With harmonic transition-state theory on RPBE//rev-vdW-DF2, we obtain for *CH3C(C)C(C)CHCHCC + *O → *CH2C(C)C(C)CHCHCC + *OH on Ru(0001) a common logarithm of the rate constant of the forward reaction in s⁻¹ per site, at 200 °C and unit coverages of -1.6, a common logarithm of the rate constant of the forward reaction in s⁻¹ per site, at 300 °C and unit coverages of 0.9, a common logarithm of the rate constant of the forward reaction in s⁻¹ per site, at 400 °C and unit coverages of 2.6 and a base-10 logarithm of the per-site reverse rate constant in s⁻¹ at 300 °C and unit coverages of 8.0. Calculations on scission of surface-bound BHN(CH3)2 into surface-bound N(CH3)2 and BH on Mo(111) with harmonic transition-state theory on RPBE//rev-vdW-DF2 yield a log10 of the forward rate constant in s⁻¹ at 200 °C of 7.1, a log10 of the forward rate constant in s⁻¹ at 300 °C of 8.2, a log10 of the forward rate constant in s⁻¹ at 400 °C of 8.9 and a base-10 logarithm of the per-site reverse rate constant in s⁻¹ at 300 °C and unit coverages of 7.3.